Calculated properties

r2SCAN+rVV10 run on amorphous Ta50Ti30Bi20 oxide (remark: a learned potential made the glass; this method failed its lab check; its conductivities tend to be low) finished: Allen-Feldman thermal conductivity at 300 K = 0.725 W/(m K), thermal diffusivity at 300 K = 0.310 mm²/s
r2SCAN+rVV10 run on amorphous Si75Ca25 oxynitride with 18% N (remark: a learned potential made the glass; this method failed its lab check; its conductivities tend to be low) finished: Allen-Feldman thermal conductivity at 300 K = 0.879 W/(m K), thermal diffusivity at 300 K = 0.453 mm²/s
r2SCAN+rVV10 run on a-Si₀.₆₅B₀.₃₅O₁.₈₂₅ (remark: a learned potential made the glass; this method failed its lab check; its conductivities tend to be low) finished: Allen-Feldman thermal conductivity at 300 K = 0.812 W/(m K), thermal diffusivity at 300 K = 0.506 mm²/s
r2SCAN+rVV10 run on a-In₀.₅₆Si₀.₂₅Sn₀.₁₁Zn₀.₀₈O₁.₆₄ (remark: a learned potential made the glass; this method failed its lab check; its conductivities tend to be low) finished: Allen-Feldman thermal conductivity at 300 K = 0.647 W/(m K), thermal diffusivity at 300 K = 0.277 mm²/s
r2SCAN+rVV10 run on a-In₀.₆₁Zn₀.₂₄W₀.₁₅O₁.₆₀₅ (remark: a learned potential made the glass; this method failed its lab check; its conductivities tend to be low) finished: Allen-Feldman thermal conductivity at 300 K = 0.734 W/(m K), thermal diffusivity at 300 K = 0.294 mm²/s
r2SCAN+rVV10 run on a-Hf₀.₈₁Al₀.₁₉O₁.₉₀₅ (remark: a learned potential made the glass; this method failed its lab check; its conductivities tend to be low) finished: Allen-Feldman thermal conductivity at 300 K = 0.868 W/(m K), thermal diffusivity at 300 K = 0.337 mm²/s
r2SCAN+rVV10 run on a-Si₀.₉₂O₀.₀₈ (2.261 g/cm3) (remark: a learned potential made the glass; this method failed its lab check; its conductivities tend to be low) finished: Allen-Feldman thermal conductivity at 300 K = 0.751 W/(m K), thermal diffusivity at 300 K = 0.455 mm²/s
r2SCAN+rVV10 run on a-Hf₀.₃₅Lu₀.₃₄Zr₀.₃₁O₁.₈₃ (remark: a learned potential made the glass; this method failed its lab check; its conductivities tend to be low) finished: Allen-Feldman thermal conductivity at 300 K = 0.812 W/(m K), thermal diffusivity at 300 K = 0.327 mm²/s
r2SCAN+rVV10 run on a-Hf₀.₅₆Ta₀.₄₄O₂.₂₂ (remark: a learned potential made the glass; this method failed its lab check; its conductivities tend to be low) finished: Allen-Feldman thermal conductivity at 300 K = 0.717 W/(m K), thermal diffusivity at 300 K = 0.306 mm²/s
r2SCAN+rVV10 run on amorphous Hf71Ta29 oxide (remark: a learned potential made the glass; this method failed its lab check; its conductivities tend to be low) finished: Allen-Feldman thermal conductivity at 300 K = 0.829 W/(m K), thermal diffusivity at 300 K = 0.331 mm²/s
r2SCAN+rVV10 run on amorphous Hf91Zr9 oxynitride with 7% N (remark: a learned potential made the glass; this method failed its lab check; its conductivities tend to be low) finished: Allen-Feldman thermal conductivity at 300 K = 0.866 W/(m K), thermal diffusivity at 300 K = 0.340 mm²/s
r2SCAN+rVV10 run on a-Sb–Te–Se (60 at.% Sb, 10 at.% Te and 30 at.% Se) (remark: a learned potential made the glass; this method failed its lab check; its conductivities tend to be low) finished: Allen-Feldman thermal conductivity at 300 K = 0.180 W/(m K), thermal diffusivity at 300 K = 0.140 mm²/s
r2SCAN+rVV10 run on a-Zr₀.₈₆Bi₀.₀₉Ti₀.₀₅O₁.₉₅₅ (remark: a learned potential made the glass; this method failed its lab check; its conductivities tend to be low) finished: Allen-Feldman thermal conductivity at 300 K = 0.981 W/(m K), thermal diffusivity at 300 K = 0.395 mm²/s
r2SCAN+rVV10 run on amorphous Si52Al35Y13 oxynitride with 15% N (remark: a learned potential made the glass; this method failed its lab check; its conductivities tend to be low) finished: Allen-Feldman thermal conductivity at 300 K = 1.00 W/(m K), thermal diffusivity at 300 K = 0.478 mm²/s
r2SCAN+rVV10 run on a-In₀.₅₆Al₀.₂₄Zn₀.₂O₁.₄ (remark: a learned potential made the glass; this method failed its lab check; its conductivities tend to be low) finished: Allen-Feldman thermal conductivity at 300 K = 0.773 W/(m K), thermal diffusivity at 300 K = 0.305 mm²/s
r2SCAN+rVV10 run on a-Zn₀.₆₄In₀.₁₈Sn₀.₁₈O₁.₂₇ (remark: a learned potential made the glass; this method failed its lab check; its conductivities tend to be low) finished: Allen-Feldman thermal conductivity at 300 K = 0.794 W/(m K), thermal diffusivity at 300 K = 0.298 mm²/s
r2SCAN+rVV10 run on a-As₀.₁₃Te₀.₃₁Se₀.₅₆ (remark: a learned potential made the glass; this method failed its lab check; its conductivities tend to be low) finished: Allen-Feldman thermal conductivity at 300 K = 0.135 W/(m K), thermal diffusivity at 300 K = 0.109 mm²/s
r2SCAN+rVV10 run on a-Sn₀.₅₂Ga₀.₃₁W₀.₁₇O₂.₀₁₅ (remark: a learned potential made the glass; this method failed its lab check; its conductivities tend to be low) finished: Allen-Feldman thermal conductivity at 300 K = 0.743 W/(m K), thermal diffusivity at 300 K = 0.309 mm²/s
r2SCAN+rVV10 run on a-Al₀.₆₁Zr₀.₂₅Ti₀.₁₄O₁.₆₉₅ (remark: a learned potential made the glass; this method failed its lab check; its conductivities tend to be low) finished: Allen-Feldman thermal conductivity at 300 K = 1.19 W/(m K), thermal diffusivity at 300 K = 0.478 mm²/s
r2SCAN+rVV10 run on a-HfYAlLaOxNy (Hf:Y:Al:La = 48:20:17:15, O:N = 50:50) (remark: a learned potential made the glass; this method failed its lab check; its conductivities tend to be low) finished: Allen-Feldman thermal conductivity at 300 K = 0.723 W/(m K), thermal diffusivity at 300 K = 0.324 mm²/s
r2SCAN+rVV10 run on a-Ge₀.₂₄As₀.₁Te₀.₅₈Se₀.₀₈ (remark: a learned potential made the glass; this method failed its lab check; its conductivities tend to be low) finished: Allen-Feldman thermal conductivity at 300 K = 0.124 W/(m K), thermal diffusivity at 300 K = 0.103 mm²/s
r2SCAN+rVV10 run on amorphous silicon-carbon (60 at.% Si and 40 at.% C, 2.417 g/cm3) (remark: a learned potential made the glass; this method failed its lab check; its conductivities tend to be low) finished: Allen-Feldman thermal conductivity at 300 K = 0.912 W/(m K), thermal diffusivity at 300 K = 0.496 mm²/s
r2SCAN+rVV10 run on a-Ge₀.₄₄Sb₀.₂Te₀.₃Se₀.₀₆ (remark: a learned potential made the glass; this method failed its lab check; its conductivities tend to be low) finished: Allen-Feldman thermal conductivity at 300 K = 0.173 W/(m K), thermal diffusivity at 300 K = 0.130 mm²/s
r2SCAN+rVV10 run on a-Zr–O (33.3 at.% Zr and 66.7 at.% O) (remark: a learned potential made the glass; this method failed its lab check; its conductivities tend to be low) finished: Allen-Feldman thermal conductivity at 300 K = 1.07 W/(m K), thermal diffusivity at 300 K = 0.420 mm²/s
r2SCAN+rVV10 run on a-Nb₀.₆₂Ti₀.₂Si₀.₀₇Te₀.₁₁O₂.₃₁ (remark: a learned potential made the glass; this method failed its lab check; its conductivities tend to be low) finished: Allen-Feldman thermal conductivity at 300 K = 0.785 W/(m K), thermal diffusivity at 300 K = 0.363 mm²/s
r2SCAN+rVV10 run on amorphous Si91Ca9 oxynitride with 29% N (remark: a learned potential made the glass; this method failed its lab check; its conductivities tend to be low) finished: Allen-Feldman thermal conductivity at 300 K = 1.00 W/(m K), thermal diffusivity at 300 K = 0.541 mm²/s
r2SCAN+rVV10 run on a-As₀.₃₃Sb₀.₂₆Se₀.₄₁ (remark: a learned potential made the glass; this method failed its lab check; its conductivities tend to be low) finished: Allen-Feldman thermal conductivity at 300 K = 0.155 W/(m K), thermal diffusivity at 300 K = 0.114 mm²/s
r2SCAN+rVV10 run on amorphous In65Ga35 oxide (remark: a learned potential made the glass; this method failed its lab check; its conductivities tend to be low) finished: Allen-Feldman thermal conductivity at 300 K = 0.785 W/(m K), thermal diffusivity at 300 K = 0.311 mm²/s
r2SCAN+rVV10 run on amorphous Ta38Al36Ti26 oxide (remark: a learned potential made the glass; this method failed its lab check; its conductivities tend to be low) finished: Allen-Feldman thermal conductivity at 300 K = 0.855 W/(m K), thermal diffusivity at 300 K = 0.365 mm²/s
r2SCAN+rVV10 run on a-B₀.₅₉P₀.₂₃Al₀.₁₈O₁.₇₃ (remark: a learned potential made the glass; this method failed its lab check; its conductivities tend to be low) finished: Allen-Feldman thermal conductivity at 300 K = 0.672 W/(m K), thermal diffusivity at 300 K = 0.382 mm²/s
r2SCAN+rVV10 run on non-crystalline 53.8La2O3·46.2HfO2 (remark: a learned potential made the glass; this method failed its lab check; its conductivities tend to be low) finished: Allen-Feldman thermal conductivity at 300 K = 0.750 W/(m K), thermal diffusivity at 300 K = 0.341 mm²/s
r2SCAN+rVV10 run on amorphous C76H14B10 at 1.926 g/cm³ (remark: a learned potential made the glass; this method failed its lab check; its conductivities tend to be low) finished: Allen-Feldman thermal conductivity at 300 K = 1.57 W/(m K), thermal diffusivity at 300 K = 0.942 mm²/s